At the r²SCAN+rVV10 level, one N2 molecule in normal-density amorphous SiO<sub>2</sub> generated by bond switching (at rest in the deepest energy well of a single cell, centered 3.25 Å from the closest atom of the undisturbed matrix, with a closest contact of 3.13 Å between N and O) (remark: the glass is a bond-switching model) shows a harmonic vibrational frequency of the guest's highest mode with the glass atoms frozen of 2500 cm^-1, a 2nd highest harmonic frequency of the guest (host atoms fixed) of 110 cm^-1, a 3rd highest harmonic frequency of the guest (host atoms fixed) of 100 cm^-1, a 4th highest harmonic vibrational wavenumber of the guest in the rigid glass of 80 cm^-1 and a 5th highest harmonic vibrational wavenumber of the guest in the rigid glass of 60 cm^-1.

At the r²SCAN+rVV10 level, one Cl2 molecule in porous carbon-doped oxide (SiCOH) with a methyl-to-silicon ratio of 2:3 (Si<sub>27</sub>C<sub>18</sub>O<sub>45</sub>H<sub>54</sub> supercell) (guest at the saddle point, in the migration bottleneck of one glass model, centred 2.9 Å from the nearest atom before gas insertion, tightest contact Cl to H 3.04 Å) (remark: the glass is a bond-switching model; for the intact gas, which may also react with the glass; what the saddle joins is unconfirmed; one of the path's saddles is unconfirmed, so the barrier may be too low; the top is approximate, as no saddle converged) shows a harmonic vibrational frequency of the guest's highest mode with the glass atoms frozen of 550 cm^-1, a 2nd highest harmonic frequency of the guest (host atoms fixed) of 70 cm^-1, a 3rd highest harmonic frequency of the guest (host atoms fixed) of 50 cm^-1 and a 4th highest harmonic vibrational wavenumber of the guest in the rigid glass of 30 cm^-1.